{"compound": "magnesium metasilicate (MgSiO₃)", "space_group": "#12", "expt.": "MgSiO3 (enstatite, Pbca): static permittivity = 8 (typical rounded value, at MHz to GHz)", "method": "DFT (PBE)", "static dielectric constant": 14.4}
{"compound": "(11-20)-oriented Cd₂NF surface", "space_group": "#166", "system": "film 6.9 angstroms in thickness", "method": "AM05", "remark": "doubtful", "density of states within about 0.2 eV of the Fermi level [states/eV per atom]": 0.209}
{"compound": "hexagonal Ge₂Bi₂Te₅", "system": "neutral tellurium-site vacancy (VTe) (next to 6 Ge), 36-atom supercell, referenced to the pure elements", "method": "MACE-MPA-0 (machine-learned potential)", "remark": "doubtful: it includes the strain energy of another functional's geometry", "formation energy [eV]": 1.78}
{"compound": "(001)-oriented WAg₄O₄ surface", "space_group": "#139", "system": "film 7.3 angstroms in thickness", "method": "DFT (PBE)", "remark": "doubtful: it includes the strain energy of another functional's geometry", "surface energy [J/m2]": 0.35}
{"compound": "WMo3Te8", "space_group": "Pmm2", "system": "neutral Mo interstitial, 24-atom cell", "method": "rev-vdW-DF2", "largest shift of a host atom [Å]": 1.902}
{"compound": "(0001)-oriented hcp copper surface", "system": "film 10.6 angstroms in thickness", "expt.": "Cu (Fm-3m): mean surface energy = 1.67 J/m² (solid-vapour, used for boundary data at 1065 C)", "method": "DFT (PBE)", "surface energy [J/m2]": 1.25}
{"compound": "CdZn2O3", "space_group": "Imm2", "system": "(010) surface, 5.1 Å film", "method": "DFT (PBE)", "surface energy [J/m2]": 0.84}
{"compound": "(10-10)-oriented C14 Mn₂Sc surface", "system": "film 12.6 angstroms in thickness", "method": "RPBE", "remark": "doubtful", "work function [eV]": 2.58}